{"formula": "the aqueous cleavage of the Si-N bond of Si(OSiH3)2(NH2)-NHSiH3 (a cluster model of silicon oxynitride) by H3PO4 with H3O⁺", "case": "3 further explicit waters, etchant at 1 mol/L, its parts already together, associative path", "xc": "PBE0-D3(BJ)/SMD//B3LYP-D4", "remark": "this method missed its lab check", "Gibbs energy of the reactant complex relative to the separated reactants (25 °C) [kJ/mol]": -16.6, "Gibbs energy of the first transition state relative to the separated reactants (Si-O forms, 25 °C) [kJ/mol]": -1.8, "Gibbs energy of the first intermediate relative to the separated reactants (adduct, 25 °C) [kJ/mol]": -19.8, "Gibbs energy of the second transition state relative to the separated reactants (H transfer, 25 °C) [kJ/mol]": -17.1, "Gibbs energy of the second intermediate relative to the separated reactants (adduct, 25 °C) [kJ/mol]": -41.9, "Gibbs energy of the third transition state relative to the separated reactants (Si-N breaks, 25 °C) [kJ/mol]": -20.0}
{"formula": "the aqueous cleavage of the Si-O bond of Si(OH)2F-OSi(OH)3 (a cluster model of SiO2) by HF2⁻", "case": "1 further explicit water, etchant at 1 mol/L, associative path", "xc": "ωB97M-V/C-PCM//B3LYP-D4", "remark": "this method missed its lab check; with so few waters the separated reactants lie too high, so the etchant seems too reactive", "Gibbs energy of the reactant complex relative to the separated reactants (25 °C) [kJ/mol]": -11.2, "Gibbs energy of the first transition state relative to the separated reactants (Si-F forms, 25 °C) [kJ/mol]": 13.0, "Gibbs energy of the intermediate relative to the separated reactants (adduct, 25 °C) [kJ/mol]": -4.8, "Gibbs energy of the second transition state relative to the separated reactants (Si-O breaks and H transfer, 25 °C) [kJ/mol]": 28.8, "Gibbs energy of the product complex relative to the separated reactants (25 °C) [kJ/mol]": -20.5}
{"formula": "aqueous-phase Si–O bond scission in the SiO2 cluster model Si(OSiH3)3-OSiH3 by HF in the presence of HCl", "case": "3 additional explicit water molecules, 1 M preassociated etchant, associative pathway", "xc": "PBE0-D3(BJ)/SMD//B3LYP-D4", "remark": "this method missed its lab check", "Gibbs energy of the reactant complex relative to the separated reactants (25 °C) [kJ/mol]": 36.0, "Gibbs energy of the first transition state relative to the separated reactants (Si-F forms and 2 H transfers, 25 °C) [kJ/mol]": 77.6, "Gibbs energy of the first intermediate relative to the separated reactants (adduct, 25 °C) [kJ/mol]": 76.1, "Gibbs energy of the second intermediate relative to the separated reactants (adduct, 25 °C) [kJ/mol]": 60.2, "Gibbs energy of the third transition state relative to the separated reactants (Si-O breaks, 25 °C) [kJ/mol]": 61.6, "Gibbs energy of the product complex relative to the separated reactants (25 °C) [kJ/mol]": 33.4}
{"formula": "H3PO4-mediated Si–N bond cleavage in the Si(OH)3-NH2 cluster model of SiN_x in water", "case": "no additional explicit waters, 1 M etchant, associative pathway", "xc": "r²SCAN-D4/SMD//B3LYP-D4", "remark": "this method missed its lab check", "Gibbs energy of the reactant complex relative to the separated reactants (25 °C) [kJ/mol]": -25.9, "Gibbs energy of the first transition state relative to the separated reactants (Si-O forms, 25 °C) [kJ/mol]": -16.8, "Gibbs energy of the intermediate relative to the separated reactants (adduct, 25 °C) [kJ/mol]": -46.5, "Gibbs energy of the second transition state relative to the separated reactants (Si-N breaks, 25 °C) [kJ/mol]": -22.9, "Gibbs energy of the product complex relative to the separated reactants (25 °C) [kJ/mol]": -90.0}